First-principles data

formula, space group, theory, remark, bulk modulus [GPa]
Br2Cl4K2S, I4/m, PBEsol, -, 14
AgIr2Rh, Pmm2, PBEsol, -, 262
manganese thiochromite, P-1, PET-OMat-S (machine-learned potential), doubtful, 66
Al6NbNi4W, C2/m, HSE06, -, 166
AlNb4, C2/m, PBEsol, -, 166
AlCu2InO4, P2/m, PBEsol, -, 155
Al2Ge2O8Sr, P-3, PET-OMat-S (machine-learned potential), -, 81
K2S2SbScTe2, P2/m, PBEsol, -, 35
HgSTe2Zn2, Imm2, PBEsol, -, 53
FeNbTa, Imma, HISS, -, 232
Ta3Zn, Pm-3n, PBEsol, -, 191
TiSn2S3Se3, P3m1, PET-OMAD-S+D3(BJ) (machine-learned potential), -, 47
InBNP, R3m, PBEsol, -, 136
AlAs3In3Sb, Cm, HSE06, -, 57
Ga3Ti4, P6/mmm, PET-MAD-S 1.6 (machine-learned potential), -, 108
CuSnBi, F-43m, LDA, -, 76